Task: estimate the B2GP-PLYP-D3(BJ)//ωB97X-D3(BJ) result for the gas-phase dissociative ionization e⁻ + SiHMe(OEt) → SiMe(OEt)⁺ + H + 2 e⁻ (remark: not checked against measurements).
Answer: E$_{th}$ (thermochemical, 0 K) 9.96 eV

Q: What does rev-vdW-DF2//r²SCAN+rVV10 give for the etch step (*Ge)2(*GeH)GeF + H2O(g) → (*Ge)(*GeH)GeF(OH) + *GeH (H2O breaking the Ge-Ge back bond) on Ge(100)(2×1) with two H atoms per dimer (one on each Ge) (1.28 nm² surface cell) (remark: r2SCAN+rVV10 missed its lab check on barriers)?
A: The reaction barrier measured from the adsorbed initial state is 1.58 eV, the ΔE‡ measured from the separated reactants is 1.16 eV and the energy barrier for the reverse reaction is 0.79 eV.

Task: estimate the r2SCAN meta-GGA result for one chlorine atom captured by a single vacancy in Ru (space group P6$_{3}$/mmc, No. 194) (equilibrated vacancies, P_Cl$_{2}$ = 1 bar, provided no compound phase forms) (remark: not checked against measurements).
Answer: base-10 logarithm of the solid solubility of chlorine at 100 °C in atoms per matrix atom -53.6, base-10 logarithm of the solid solubility of chlorine at 400 °C in atoms per matrix atom -31.5 and base-10 logarithm of the solid solubility of chlorine at 800 °C in atoms per matrix atom -21.2

Q: What does r²SCAN+rVV10 give for tetragonal (P42/nmc) ZrO2 with La on 12.5% of the cation sites and Nb on 12.5% of the cation sites (stress-free, one quasi-random Zr24La4Nb4O64 cell)?
A: The effective CN of O is 2.9 and the mean bond distance of O to its bonded neighbours is 2.131 Å.